Calculated properties

PET-OMAD-S (machine-learned potential) gives CSi7 (Pmm2) (remark: without LO-TO splitting) a highest phonon wavenumber at q = 0 (without LO–TO splitting) of 692 cm-1.

PET-OMat-S (machine-learned potential) gives a sheet of TiSnSe4 (remark: without LO-TO splitting) a highest phonon wavenumber at q = 0 (without LO–TO splitting) of 268 cm-1.

PBE predicts that Bi4Au2YLu (P4mm) (remark: without LO-TO splitting) has a highest phonon wavenumber at q = 0 (without LO–TO splitting) of 131 cm-1.

EAM (force field) predicts that AgPtZr2 (P4/mmm) (with the lattice vectors of Zr2PtCu) (remark: without LO-TO splitting) has a highest phonon wavenumber at q = 0 (without LO–TO splitting) of 210 cm-1.